{"compound": "an O vacancy near the interface of amorphous Al2O3 on amorphous InGaZn4O7", "system": "3.0 Å into the amorphous Al2O3 from interface 2, at a site bonded to 3 Al", "method": "HSE06", "remark": "one site in one model; one charge is only metastable; includes a wider rearrangement of the stack; not converged with the cell's size; a lower structure may be missing; this method missed its lab check", "thermodynamic charge-state transition energy (+2/+1) measured from the valence band top of amorphous InGaZn4O7 [eV]": 3.91, "trap depth below the conduction band of amorphous InGaZn4O7, +2/+1 transition [eV]": -1.43, "thermodynamic charge-state transition energy (+2/+1) measured from the valence band top of amorphous Al2O3 [eV]": 3.84, "trap depth below the conduction band of amorphous Al2O3, +2/+1 transition [eV]": 1.60, "thermodynamic charge-state transition energy (+2/0) measured from the valence band top of amorphous InGaZn4O7 [eV]": 3.22, "trap depth below the conduction band of amorphous InGaZn4O7, +2/0 transition [eV]": -0.75}
{"compound": "interstitial O atom in the vicinity of the a-HfO2/a-InGaZn4O7 interface", "system": "4.3 Å into the amorphous HfO2 from interface 1, bonded to 2 Hf + 1 O at charge +2, bonded to 3 Hf at charge -2", "method": "r2SCAN", "remark": "one site in one model; a metastable level in HSE06; the glass itself may hold the carrier; not converged with the cell's size; the same calculation in HSE06 missed its lab check", "thermodynamic charge-state transition energy (-1/-2) measured from the valence band top of amorphous InGaZn4O7 [eV]": 0.69}